Simulation summary

GeSiO₄ (space group Cmmm, No. 65) (-2% biaxial strain in the (001) plane) was studied in PBEsol on HSE06 bands+SOC, where its orientation-averaged electron mobility at 300 K equals 369.5 cm²/(V s), its μn (∥ strain plane, avg., 300 K) equals 322.9 cm²/(V s) and its electron drift mobility at 300 K, perpendicular to the strain plane equals 462.8 cm²/(V s).
Be₄TeSe₃ (space group Amm2, No. 38) was studied in PBEsol, where its average high-frequency dielectric constant equals 6.269 and its directionally averaged long-wavelength refractive index equals 2.504.
Al6P2AsSb3 (space group P3m1) was studied in r2SCAN+rVV10, where its effective mass of electrons equals 0.37 m_0.
Ba2SrO3 (space group Cmcm) (at 4.5 GPa) was studied in r2SCAN (remark: without LO-TO splitting), where its highest optical phonon frequency at Γ equals 475 cm^-1.
Within PET-OMAD-S+D3(BJ) (machine-learned potential), In₂Ga₄NP₄As (space group P1, No. 1) (-0.5% biaxial strain in the (100) plane) (remark: without LO-TO splitting) is found to have a highest optical phonon frequency at Γ of 551 cm^-1.
Within PBEsol, Ca₂MgTe₃ (space group Cc, No. 9) (remark: doubtful) is found to have a hole effective mass mh* harmonically averaged over directions of 4.940 m_0.
Sb₂Te₂O₇ (space group C2/m, No. 12) was studied in PBEsol (remark: without LO-TO splitting), where its highest optical phonon frequency at Γ equals 701 cm^-1.
Hf₂N₂S (space group P3̄m1, No. 164) (+2.25% uniaxial strain along [0001], other dimensions held) was studied in r2SCAN, where its strain-induced change in total energy equals 6.034 meV atom⁻¹ and its uniaxial stress σ (positive in tension) equals 6.226 GPa.
Within r2SCAN, CsBiTe₂ (space group R3m, No. 160) is found to have a lattice parameter along the a axis of 4.617 angstrom, a unit-cell edge length c of 27.01 angstrom, a mass density of 5.965 g/cm^3 and a mean nearest-neighbour (NN) spacing of 3.342 angstrom.
ScGaAl2N4 (space group R3m) (+2.25% biaxial strain in the (0001) plane, other dimensions held) was studied in LDA, where its calculated Eg equals 2.7 eV.
Sc₂Pd₂HgAu (space group Amm2, No. 38) was studied in rev-vdW-DF2, where its N(E) within ~0.2 eV of EF equals 0.456 states/eV per atom.
Within r2SCAN+SOC, CsKMnF₂Cl₄ (space group I4̄m2, No. 119) is found to have a maximum spin magnetic moment on a single atom of 2.943 μB and a largest magnitude of the atomic orbital moment μL of 0.000 μB.